Simulation summary

MgLaCu2Ga2 [P-3m1, #164], (10-10)-oriented surface, 11.0 Å thick film | HISS (remark: doubtful: it includes the strain energy of another functional's geometry) | surface energy: 1.41 J/m²
AcRhH6 [R-3m], Ti substituting for Rh, 1 in 4 | r2SCAN | substitution energy: 2.15 eV
ZrTaAg [P4/nmm, #129], (100)-oriented surface, 8.5 Å thick film | HSE06 (remark: doubtful: it includes the strain energy of another functional's geometry) | surface energy: 1.89 J/m²
Nb5Se4 [I4/m, #87], substitutional S on the Se site, 1 of 12 replaced | SG4 | density of states within about 0.4 eV of the Fermi level: 0.541 states/eV per atom
YFeCrSi2 [I-4m2, #119] | WC (remark: doubtful: it includes the strain energy of another functional's geometry) | formation energy: -0.59 eV per atom
MoRu2Ni2 [I4mm], (110) surface, 5.5 Å film | SevenNet-0 (machine-learned potential) | surface energy: 2.58 J/m²
SrTiPt2Al [I-4m2, #119] | r2SCAN | lattice constant a: 4.199 Å | lattice constant c: 11.48 Å
Ag12In3Sn [Fmmm, #69] | r2SCAN | density of states within about 0.4 eV of the Fermi level: 0.297 states/eV per atom
Si11C [Pmm2, #25], neutral Si vacancy (site 7 of 7), 48-atom simulation cell | MS1 (remark: doubtful: the moment doesn't fit the electron count, so bands are partly filled on this k-mesh) | net spin moment of the cell: 1.788 μB | largest spin moment on one atom: 0.282 μB
V9Te8 [P1, #1] | r2SCAN+D3(BJ)-ATM | density of states within about 0.4 eV of the Fermi level: 0.612 states/eV per atom
Pd3Au3Cu2 [Immm] | rev-vdW-DF2 | density of states within about 0.2 eV of the Fermi level: 0.358 states/eV per atom
KTlCu2Cl4 [I222, #23], (010)-oriented surface, 18.4 Å thick film | SCAN+rVV10 | calculated band gap: 2.81 eV